Computed values

1. PdRbP (#129): r²SCAN phonon-limited resistivity along the most conductive direction at room temperature 51.15 μΩ-cm, ρ_max/ρ_min over crystal directions 12.33, ρ_ph(77 K) from Ziman's formula with r2SCAN 15.78 μΩ-cm, phonon-limited (1/ρ)(dρ/dT) at room temperature from r2SCAN 0.346 % per K, r2SCAN Drude scattering time τ at room temperature 4.6 fs, plasma energy ħω_p (r2SCAN) 3.81 eV
2. Au2Th (#191): r²SCAN phonon-limited resistivity along the most conductive direction at room temperature 19.85 μΩ-cm, ρ_max/ρ_min over crystal directions 1.14, ρ_ph(77 K) from Ziman's formula with r2SCAN 4.80 μΩ-cm, phonon-limited (1/ρ)(dρ/dT) at room temperature from r2SCAN 0.34 % per K, r2SCAN Drude scattering time τ at room temperature 10.8 fs, plasma energy ħω_p (r2SCAN) 4.58 eV